Task: estimate the HSE06 hybrid DFT result for N on O's site next to Ta on Hf's site in monoclinic HfO2 (space group P21/c) (charge +1, spin 1/2, on the O site with 3 Hf at a mean 2.08 Å, about C1 symmetry, nucleus: N with 1 Ta at 2.02 Å and 2 Hf at 2.16 to 2.22 Å, part of the defect and with the most spin) (remark: this charge is never the stable one).
Answer: Np↑ − Np↓ in the atom's PAW sphere 0.514 electrons

Task: estimate the GGA-PBEsol result for randomly placed interstitial B atoms in Co (space group P63/mmc) (3.1 per 100 lattice sites, begun with parallel moments).
Answer: average magnitude of the atomic magnetic moments 1.49 μB and largest absolute magnetic moment on any atom 1.64 μB